First-principles data

## Cu2CdSiSe4(010) on YF3(101)
r²SCAN+rVV10 with HSE06 band edges results
valence offset (film less substrate): 5.29 eV
conduction offset (film less substrate): -3.45 eV

## Pb(111) on ZrO2(001) (baddeleyite structure)
r²SCAN+rVV10 results
remark: this method failed a lab check: a work of adhesion's change between two substrates
work of separation: 0.46 J/m²
work of adhesion (at most twice the metal's surface energy): 0.46 J/m²
contact angle: 91 degrees

## BL TiOCl
r²SCAN+rVV10 results
remark: this method failed a lab check: normal stiffness
normal stiffness: 41.1 GPa/nm

## Ag3Sb on diamond(110)
r²SCAN with HSE06 band edges results
remark: this method failed its lab check
electron barrier: 3.89 eV
hole barrier: 1.41 eV

## Fe(110) on Pd-ended PdCoO2(0001) (delafossite structure)
r²SCAN+rVV10 results
work of separation: 5.56 J/m²
work of adhesion (at most twice the metal's surface energy): 5.56 J/m²
spacing: 2.10 Å

## S in place of N at the interface of Pt(001) on GaN(0001), 1.42×10¹⁴ per cm²
r2SCAN meta-GGA results
remark: the cell has a built-in field; a lone dopant may differ; an idealized interface; this method failed its lab check on Si and Ge
electron barrier: 1.37 eV
hole barrier: 0.98 eV

## Cu as an interstitial at the interface of TiSi(111) on Si(001), 1.12×10¹⁴ per cm²
r2SCAN meta-GGA results
remark: another sort of site lies lower; a nearly equal site gives another shift; an idealized interface; this method failed its lab check
energy relative to the main interface site (as an interstitial, in the interior of Si): 1.60 eV
energy relative to the main interface site (as an interstitial, in the interface): 0.00 eV
energy relative to the main interface site (in place of Si, in the first atomic layer of Si): -0.32 eV
energy relative to the main interface site (as an interstitial, in the interior of TiSi): 2.10 eV
energy relative to the main interface site (in place of Si, in the interior of TiSi): 1.17 eV

## crystalline Cr3Ni on top of a-Al2O3, with 7 interfacial O atoms per nm²
r²SCAN with HSE06 band edges results
remark: a learned potential made the glass; doubtful
hole barrier: 3.799 eV